DFT results

- F-atom loss on electron ionization of gaseous InF2(NH2) (products: InF(NH2)⁺ + F + 2 e⁻): CCSD(T)//ωB97X-D3(BJ) (remark: not checked against measurements) thermodynamic threshold energy at 0 K 12.46 eV
- the gas-phase dissociative ionization e⁻ + Ni(O)H → NiH + O⁺ + 2 e⁻: CCSD(T)//ωB97X-D3(BJ) (remark: not checked against measurements; a ground state's spin is unsure) thermodynamic threshold energy at 0 K 16.49 eV
- gas-phase ion-pair formation e⁻ + TaEtCl → TaEt⁺ (rearranged) + Cl⁻ + e⁻: ωB97M-V//ωB97X-D3(BJ) (remark: not checked against measurements; a ground state's spin is unsure) thermodynamic threshold energy at 0 K 8.31 eV
- gas-phase ion-pair formation e⁻ + Hf(EtCp)(NMe2) → Hf(NMe2)⁺ + EtCp⁻ + e⁻: PBE0-D3(BJ)//ωB97X-D3(BJ) (remark: not checked against measurements) thermodynamic threshold energy at 0 K 8.40 eV
- gas-phase ion-pair formation e⁻ + Mo(O)MeCl → MoOCl⁺ + CH3⁻ + e⁻: CCSD(T)//ωB97X-D3(BJ) (remark: not checked against measurements; some of this molecule's thresholds have a large triples correction) thermodynamic threshold energy at 0 K 11.05 eV
- electron-impact ion-pair formation from gas-phase Ir(NH2)2 yielding Ir(NH2)⁺ and NH2⁻: PBE0-D3(BJ)//ωB97X-D3(BJ) (remark: not checked against measurements) thermodynamic threshold energy at 0 K 11.07 eV
- the gas-phase ion-pair formation e⁻ + CHClBr2 → CHBr2⁺ + Cl⁻ + e⁻: r2SCAN-D4//ωB97X-D3(BJ) (remark: not checked against measurements) thermodynamic threshold energy at 0 K 7.57 eV
- appearance of Br⁺ from gaseous CoOBr under electron impact (co-products: CoO + 2 e⁻): r2SCAN-D4//ωB97X-D3(BJ) (remark: not checked against measurements) thermodynamic threshold energy at 0 K 15.51 eV
- the gas-phase dissociative electron attachment e⁻ + TaCl4(SMe) → TaCl3(SMe)⁻ + Cl: ωB97M-V//ωB97X-D3(BJ) (remark: not checked against measurements) thermodynamic threshold energy at 0 K 1.92 eV
- gas-phase ion-pair formation e⁻ + TaCl5(NMe3) → TaCl4(NMe3)⁺ + Cl⁻ + e⁻: ωB97M-V//ωB97X-D3(BJ) (remark: not checked against measurements) thermodynamic threshold energy at 0 K 6.46 eV
- H atom elimination from Ti(O)H upon gas-phase electron capture to leave the TiO⁻ anion: B2GP-PLYP-D3(BJ)//ωB97X-D3(BJ) (remark: not checked against measurements) thermodynamic threshold energy at 0 K 1.32 eV
- appearance of H⁺ from gaseous CH2(SiH3)2 under electron impact (co-products: SiH3CHSiH3 + 2 e⁻), parent molecule: 1,3-disilapropane: B2GP-PLYP-D3(BJ)//ωB97X-D3(BJ) (remark: not checked against measurements) thermodynamic threshold energy at 0 K 17.70 eV